DFT results

The (023) surface of Pd5Ge (space group C2/m) was studied in the study of adsorption in HSE06 (starting from r2SCAN's structures), where its HSE06 ΔE<sub>ads</sub>(H) equals -0.67 eV, its HSE06 ΔE<sub>ads</sub>(S) equals -1.398 eV and its HSE06 adsorption energy difference ΔE_H* − ΔE_S* equals 0.73 eV.
A (100) slab of Li<sub>2</sub>TeO<sub>4</sub> (space group P4<sub>1</sub>22, No. 91) was studied in the study of adsorption in HSE06 (starting from r2SCAN's structures), where its HSE06 ΔE<sub>ads</sub>(H) equals -0.03 eV.